According to HSE06, an O vacancy near the interface of amorphous HfO2 on amorphous InGa3Zn2O8 (1.4 Å into the amorphous InGa3Zn2O8 from interface 1, at a site bonded to 2 Ga + 1 Hf) (remark: one site in one model; shallow levels aren't counted; includes a wider rearrangement of the stack; a lower structure may be missing) has a stable charge across the gap of amorphous InGa3Zn2O8 of 2 e.